Q: What does HSE give for an N vacancy with added 2 H near the interface of pseudomorphic Al0.25Ga0.75N on GaN(0001) (1.0 Å into the Al0.25Ga0.75N from interface 1, the Ga face, (0001), of GaN against Al0.25Ga0.75N) (remark: one site in one model)?
A: The net spin magnetic moment in charge state +3 is 0.00 μB.

Q: What does RPBE give for Si• with Ge, O and Si back bonds near the interface of HfO2/SiO2 on Si0.5Ge0.5(001) coherently strained to Si (0.4 Å into the Si0.5Ge0.5 from interface 4, the lower (001) face of Si0.5Ge0.5 against SiO2, total charge 0, reaction: among the atoms of Si• + HF, a step that breaks Hf-F and forms Si-F) (remark: one path at one site in one model; a more direct path may be much lower; the reactants have a lower arrangement; not checked against measurements)?
A: The E_a (forward) is 1.35 eV.

Task: estimate the HSE result for aluminum on the tin site in rutile SnO2 (net magnetization 2 μB (q = +1), 1 μB (q = 0)) (remark: from an extrapolated curve; such barriers missed their lab check, and real ones can be far lower).
Answer: E_b,p (classical, CC diagram, q = 0 before capture) 0.16 eV and Marcus barrier height for hole trapping at the defect with charge 0 0.15 eV

Q: What does r²SCAN ΔSCF on r²SCAN+rVV10 geometries give for a Zr atom (bonded to 4 Cl, and to 3 N of the surface) of intact adsorbed ZrCl4 on TiN(111) slab capped by a complete layer of NH in place of the next N plane (surface coverage 1.08 nm⁻²) (remark: not checked against measurements; an idealized termination; less sure for a transition metal in a compound)?
A: The shift in Zr 3d5/2 core ionisation energy (binding energy plus adsorbate-free surface work function) relative to zirconium attached to 4 Cl in ZrCl4 gas is -5.40 eV, the initial-state Zr 3d5/2 binding energy shift (vs. Zr bound to 4 Cl in gaseous ZrCl4, work function of the adsorbate-free surface added) is -2.83 eV and the final-state (FS) term of the Zr 3d5/2 CLS (ref. Zr bound to 4 Cl in ZrCl4 gas, adsorbate-free surface WF added) is -2.57 eV.

Q: What does HSE06 on r²SCAN+rVV10 geometries give for wurtzite-type GaN with lithium substituted on 4.17% and hafnium on 8.33% of the cation sites (stress-free, single Ga42Hf4Li2N48 special quasirandom structure, collective polarization reversal through the hexagonal-BN-like intermediate)?
A: The calculated VBM–CBM gap (at the transition state) is 2.46 eV.

Q: What does HSE06-D3(BJ)//r²SCAN+rVV10 give for the reaction BH3(g) + Cl* → BH2* + HCl(g) (exchange with a surface group; the two bonds swap partners) at a surface Sn atom next to Ge on Cl-covered Ge(001)-2×1 (2.56 nm² cell) (remark: not checked against measurements; the saddle covers only part of the step)?
A: The energy barrier measured from the adsorbed state is 0.77 eV, the E_TS relative to separated reactants is 0.18 eV and the overall reaction barrier, maximum energy rise from any state to a subsequent state, including product desorption is 0.82 eV.

Q: What does transition-state theory on r²SCAN+rVV10 give for one Cr adatom at the A step of Au(111), the step with a square microfacet (remark: this method missed its lab check on barriers; the prefactor is assumed, and may be tenfold off)?
A: The push-out rate per path for descending the step at 25 °C is 5.8e+09 s⁻¹, the push-out rate per path for descending the step at 100 °C is 1.7e+10 s⁻¹ and the push-out rate per path for descending the step at 250 °C is 5.8e+10 s⁻¹.

Q: What does transition-state theory on r²SCAN+rVV10 with PBEsol's prefactor give for a single Mo adatom at a close-packed step of Nb(110) (remark: this method missed its lab check on barriers; the adatom is metastable, as it's lower once it enters or rearranges the surface; the slab's magnetism may be an artefact; the prefactor is assumed, and may be tenfold off)?
A: The push-out rate per path for descending the step at 25 °C is 2.2e+09 s⁻¹, the push-out rate per path for descending the step at 100 °C is 8.3e+09 s⁻¹ and the push-out rate per path for descending the step at 250 °C is 3.8e+10 s⁻¹.

Q: What does LAK ΔSCF on r²SCAN geometries give for a Ga atom (with a share of the trapped electrons; neighbours O at 1.88, 1.90 and 1.94 Å; H at 1.96 Å; nearest metal In at 2.74 Å; 1.61 Å from the defect) at an O vacancy holding one H (charge -1; as H on metal; the missing O was bonded to 2 In and 2 Ga; nearest metals Ga at 1.6 Å, In at 2.1 Å, Ga at 2.2 Å, In at 2.8 Å and Zn at 3.4 Å) in amorphous In-Ga-Zn oxide (In:Ga:Zn = 3:2:1) (remark: not checked against measurements; a learned potential made the glass; it may ionize in a larger cell; metals trap two of the electrons, and in HSE06 such forms are almost never as stable as charge +1; without the cell's charged background, about 0.2 eV higher per unit of positive charge)?
A: The core-electron binding energy shift ΔCEBE of Ga 2p from the Ga mean in the defect-free film is -0.49 eV.

Q: What does RPBE on r²SCAN geometries give for interstitially incorporated Ge in amorphous Ti42Si8N50 (largest interstitial voids as initial sites, relaxed, arithmetic mean over sites) (remark: not checked against measurements; a learned potential made the glass; an estimate, as the glass settled further at some sites; the glass settled further at some sites)?
A: The solution energy referenced to bulk Ge is 0.95 eV.

Task: estimate the r²SCAN result for Pt on Ta's site in amorphous Ta50C25N25 (mean over sites) (remark: not checked against measurements; a learned potential made the glass).
Answer: substitutional defect formation energy (bulk Pt and bulk Ta reservoirs) 1.57 eV

Q: What does HSE06 ΔSCF on r²SCAN geometries give for tantalum on the hafnium site neighboring silicon on the hafnium site in monoclinic HfO2 (P2_1/c) (charge -1, atom: Si with 3 O at 1.75 to 1.81 Å, part of the defect) (remark: such values missed their lab check; the frozen core may make Si's shifts 10 to 20% too large)?
A: The ΔE_B(Si 2p) relative to Si_Hf (q = 0) is -3.32 eV.

Q: What does r²SCAN give for the bound Ar–vacancy pair, with the vacancy on the Hf site, in HfN (Fm-3m) (Ar coordinated by 6 N and 12 Hf) (remark: not checked against measurements; the small cell strains the interstitial, raising its energy)?
A: The binding energy of interstitial argon to the vacancy excluding ZPE (positive for attraction) is 7.99 eV and the interstitial Ar–vacancy binding energy including zero-point energy (positive = attractive) is 8.00 eV.

Q: What does r²SCAN with half a core hole give for an O atom (neighbours Ga at 1.90 Å (which has 4 O), Ga at 1.91 Å (4 O), Zn at 1.97 Å (4 O), Zn at 2.14 Å (5 O)) in amorphous gallium zinc oxide with an atomic Ga:Zn ratio of 2:1 (quenched, defect-free, sample ID 6, 1 eV broadening applied, energy calibrant: measured ZnO peak) (remark: not checked against measurements; a learned potential made the glass)?
A: The σ_peak (O K-edge absorption, 1st of 3 peaks) is 1.28 Mb, the absolute height of the 2nd of 3 peaks in the oxygen K-edge absorption spectrum is 1.24 Mb and the O K-edge absorption cross section at the 3rd of 3 peaks is 0.45 Mb.

Task: estimate the GGA-PBEsol result for the band of the Hf-Cl stretch of Cl bonded to Hf and W (mixed with the W-O stretch of O bonded to Hf and two W; one mode per cell) at the reacting site after the step HfCl4 → HfCl3* + Cl* on W(110)-(2×1)-O with O in threefold hollows at half-monolayer coverage (in-plane cell area of 1.1 nm²) (remark: not checked against measurements; the product may have lower forms).
Answer: IR intensity per cell with the field normal to the surface 1.7 km/mol

Task: estimate the r²SCAN result for a Ga atom (neighbours O at 1.87, 1.94, 1.95 and 1.97 Å; H at 1.74 Å; nearest metal Ga at 2.94 Å; 1.74 Å from the defect) at an O vacancy holding one H (charge +1; as H on metal; the missing O was bonded to 3 Ga; nearest metals Ga at 1.8 Å, Ga at 1.8 Å, Ga at 2.0 Å, Zn at 2.9 Å and Ga at 3.0 Å) in amorphous gallium zinc oxide with an atomic Ga:Zn ratio of 5:1 (remark: not checked against measurements; a learned potential made the glass; without the cell's charged background, about 0.2 eV higher per unit of positive charge; with the core hole its sign may differ).
Answer: initial-state Ga 1s core-level binding energy shift relative to the Ga average in the defect-free film 0.29 eV and Ga 1s binding energy shift in the initial-state approximation, relative to the same atom without the defect 0.31 eV

Q: What does DD-PBE0 on HSE06 geometries give for substitutional gold in cubic diamond (C) (charge -1, spin 1, about C3v symmetry, nucleus: C with 3 C at 1.48 to 1.49 Å and 1 Au at 1.89 Å, 1.89 Å from the atom with the most spin)?
A: The isotropic ¹³C hyperfine coupling constant is -4.04 MHz, the b(¹³C) (where A∥ = a + 2b) is -1.14 MHz and the integrated spin magnetization in the atom's Voronoi volume is 0.012 electrons.

Q: What does PBEsol at r²SCAN's lattice give for C on O's site next to Li on Ga's site in beta-Ga2O3 (C2/m) (charge +2, at a 6-fold site of Ga, 3-fold site of O and a 4-fold site of O, C1 symmetry, local vibrational mode: the 3rd highest of 3) (remark: its lab check passed, but had no case like this; the structure may be metastable in r2SCAN; may lie within the host's longitudinal optical band)?
A: The wave number within the harmonic approximation is 797 cm-1.

Q: What does RPBE ΔSCF on r²SCAN+rVV10 geometries give for an O atom (bonded to 2 Si and Co of the surface) of reacted RuO4 (split into O3Ru (on Co and Si) and O (on Co and Si)) on clean Si-Co-Si trilayer-terminated CoSi2(111) (surface coverage 0.91 nm⁻²) (remark: its lab check passed, but had no case like this; other products may be lower)?
A: The O 1s core-level binding energy relative to E_F (calibrated against one experimental peak) is 530.63 eV.

Task: estimate the DD-r²SCAN result for an interstitial chromium atom neighboring substitutional boron in Si (net magnetization 4 μB (q = +1), 5 μB (q = 0)) (remark: such values missed their lab check).
Answer: free-to-bound emission linewidth at 0 K (electron capture in charge state +1) 0.06 eV

Q: What does r²SCAN on HSE06 geometries give for an interstitial fluorine atom neighboring vanadium on the silicon site in 4H-SiC (P6_3mc) (4H polytype, charge -1, spin 1/2, on the hexagonal site of Si, about Cs symmetry, nucleus: F with 2 Si at 1.87 to 1.88 Å and 1 V at 1.89 Å, part of the defect, 1.89 Å from the atom with the most spin)?
A: The integrated spin magnetization in the atom's Voronoi volume is 0.013 electrons.

Q: What does harmonic transition-state theory on rev-vdW-DF2 give for the elementary step CH3OH* → CH3O* + H* on CH2CHCH2-covered Ir(211) with 1.8 preadsorbed CH2CHCH2 per nm² (in-plane cell area 1.09 nm²) (remark: this method missed its lab check on clean surfaces' barriers; any barrier to entering the layer is left out)?
A: The base-10 logarithm of the reaction probability per incident gas molecule at 300 °C, if not blocked by the layer is -0.3.

Q: What does rev-vdW-DF2 give for the reaction Al(CH3)* → Al* + CH3* on Al/Rh-terminated RhAl(110) precovered with 5.9 Al(CH3) per nm² (1.01 nm² cell) (remark: this method missed its lab check on clean surfaces' barriers; the barrier may be too high, as the path starts above the reactants' lowest state; the saddle has no imaginary mode on a rigid slab)?
A: The intrinsic activation energy of the surface step, from the adsorbed reactant is 1.84 eV and the change in transition-state energy from the clean surface, with both energies relative to the gas is 1.31 eV.

Q: What does LAK on r²SCAN geometries give for an In atom (bonded to 6 O; 3.18 Å from the defect) at an O vacancy (charge +2; the missing O was bonded to 3 In; nearest metals In at 2.3 Å, In at 2.5 Å, In at 2.8 Å, In at 3.2 Å and In at 3.2 Å) in amorphous indium zinc oxide with an atomic In:Zn ratio of 5:1 (remark: such values missed their lab check, which had only other elements; a learned potential made the glass)?
A: The ¹¹⁵In nuclear quadrupole coupling constant (C_Q) is -163 MHz.